Simulation summary

one Ti atom on free-standing monolayer 1T-ZrS2 with one S vacancy in the upper face / rev-vdW-DF2 on r2SCAN+rVV10 geometries (remark: the same calculation in r2SCAN+rVV10 missed its lab check; a lower state that displaces an atom of the sheet isn't counted; a site away from the opening is lower) / binding energy (at its deepest site, against the free atom, positive if bound) 5.27 eV / energy relative to an adatom on the pristine sheet (at its deepest site) -0.10 eV
one W atom on free-standing monolayer 1H-WS2 with one W vacancy / r2SCAN+rVV10 (remark: this method missed its lab check) / binding energy (at its deepest site, against the free atom, positive if bound) 15.22 eV / energy relative to bulk W (at its deepest site) -6.86 eV / energy relative to an adatom on the pristine sheet (at its deepest site) -13.79 eV
single Ta adatom on free-standing monolayer h-BN with a six-atom ring vacancy / HSE06+rVV10 on r2SCAN+rVV10 geometries (remark: the same calculation in r2SCAN+rVV10 missed its lab check) / binding energy (at its deepest site, against the free atom, positive if bound) 8.03 eV / energy relative to an adatom on the pristine sheet (at its deepest site) -7.35 eV
Al single atom on free-standing 1H-phase MoS2 monolayer with one Nb dopant occupying one Mo site / rev-vdW-DF2 on r2SCAN+rVV10 geometries (remark: the same calculation in r2SCAN+rVV10 missed its lab check) / binding energy (at its deepest site, against the free atom, positive if bound) 3.45 eV / energy relative to the free atom (at the transition state for passing through) 1.74 eV / energy relative to an adatom on the pristine sheet (at its deepest site) -1.95 eV / energy relative to an adatom on the pristine sheet (at the transition state for passing through) 3.23 eV
one Cu atom on freestanding graphene containing a 55-77 Stone-Wales defect / r2SCAN+rVV10 (remark: this method missed its lab check) / binding energy (at its deepest site, against the free atom, positive if bound) 0.97 eV / energy relative to the free atom (at the transition state for passing through) 3.34 eV / energy relative to bulk Cu (at its deepest site) 3.16 eV / energy relative to bulk Cu (at the transition state for passing through) 7.48 eV / energy relative to an adatom on the pristine sheet (at its deepest site) -0.35 eV / energy relative to an adatom on the pristine sheet (at the transition state for passing through) 3.97 eV
Ag in Fm-3m, In-Pd pair (In on Ag's site and Pd on Ag's site), 108-site supercell, 5.04 Å apart, on lattice sites 5.03 Å apart, sharing 2 host neighbours / RPBE on rescaled r2SCAN geometries (remark: the same calculation in r2SCAN missed its lab check on indium's pairs in Cu and Ag; may not be converged with the k-mesh) / binding energy (positive if they attract) -0.018 eV
single Ni adatom on free-standing monolayer h-BN with a six-atom ring vacancy / rev-vdW-DF2 on r2SCAN+rVV10 geometries (remark: the same calculation in r2SCAN+rVV10 missed its lab check) / binding energy (at its deepest site, against the free atom, positive if bound) 5.33 eV / energy relative to an adatom on the pristine sheet (at its deepest site) -4.22 eV
one Cr atom on a suspended graphene membrane with two adjacent carbon atoms missing / HSE06+rVV10 on r2SCAN+rVV10 geometries (remark: the same calculation in r2SCAN+rVV10 missed its lab check) / binding energy (at its deepest site, against the free atom, positive if bound) 4.71 eV / energy relative to the free atom (at the transition state for passing through) -4.28 eV / energy relative to an adatom on the pristine sheet (at its deepest site) -4.45 eV / energy relative to an adatom on the pristine sheet (at the transition state for passing through) -4.02 eV
isolated Al atom on suspended pristine single-layer h-BN / r2SCAN+rVV10 (remark: this method missed its lab check) / binding energy (at its deepest site, against the free atom, positive if bound) 0.30 eV / energy relative to the free atom (at the transition state for passing through) 5.40 eV / energy relative to bulk Al (at its deepest site) 3.44 eV / energy relative to bulk Al (at the transition state for passing through) 9.13 eV
Pd single atom on pristine 1T-phase HfSe2 monolayer, free-standing / HSE06+rVV10 on r2SCAN+rVV10 geometries (remark: the same calculation in r2SCAN+rVV10 missed its lab check) / binding energy (at its deepest site, against the free atom, positive if bound) 3.25 eV
Rh single atom on pristine 1T-phase HfS2 monolayer, free-standing / r2SCAN+rVV10 (remark: this method missed its lab check) / binding energy (at its deepest site, against the free atom, positive if bound) 4.20 eV / energy relative to the free atom (at the transition state for passing through) -1.72 eV / energy relative to bulk Rh (at its deepest site) 1.59 eV / energy relative to bulk Rh (at the transition state for passing through) 4.06 eV
cubic aluminum in Fm-3m, No. 225, Cu-F complex (substitutional Cu and off-center substitutional F on two Al sites), separated by 3.28 Å, their lattice sites by 3.99 Å, 2 host atoms adjacent to both, 3 Al around F, 108-site supercell / PBEsol on rescaled r2SCAN geometries (remark: the same calculation in r2SCAN missed its lab check on indium's pairs in Cu and Ag; takes r2SCAN's k-mesh correction, which is too large for this functional; may include binding to the vacancy beside F; may not be converged with the k-mesh) / binding energy (positive if they attract) 0.062 eV
one copper atom on an unsupported 1H-MoSe2 monolayer with two neighbouring columns of selenium removed / HSE06+rVV10 on r2SCAN+rVV10 geometries (remark: the same calculation in r2SCAN+rVV10 missed its lab check) / binding energy (at its deepest site, against the free atom, positive if bound) 3.37 eV / energy relative to the free atom (at the transition state for passing through) -1.91 eV / energy relative to an adatom on the pristine sheet (at its deepest site) -2.11 eV / energy relative to an adatom on the pristine sheet (at the transition state for passing through) -0.65 eV
cubic copper in Fm-3m, No. 225, Si-Cl complex formed by replacing two Cu atoms with one Si and one Cl, separated by 4.53 Å, their lattice sites by 4.37 Å, 2 host atoms adjacent to both, 108-site supercell / PBEsol on rescaled r2SCAN geometries (remark: the same calculation in r2SCAN missed its lab check on indium's pairs in Cu and Ag) / binding energy (positive if they attract) -0.040 eV
one Na atom adsorbed on 6% biaxially tensile-strained free-standing pristine monolayer 1H-MoS2 / RPBE on r2SCAN+rVV10 geometries (remark: the same calculation in r2SCAN+rVV10 missed its lab check) / binding energy (at its deepest site, against the free atom, positive if bound) 1.73 eV / energy relative to the free atom (at the transition state for passing through) 2.80 eV
one Al atom on free-standing monolayer 1H-TaS2 with two S vacancies, one in each face and as close as they can be / r2SCAN+rVV10 on rev-vdW-DF2 geometries (remark: this method missed its lab check; noisy, as this method makes the sheet falsely magnetic) / binding energy (at its deepest site, against the free atom, positive if bound) 3.93 eV / energy relative to the free atom (at the transition state for passing through) -1.78 eV / energy relative to an adatom on the pristine sheet (at its deepest site) -0.53 eV / energy relative to an adatom on the pristine sheet (at the transition state for passing through) 1.61 eV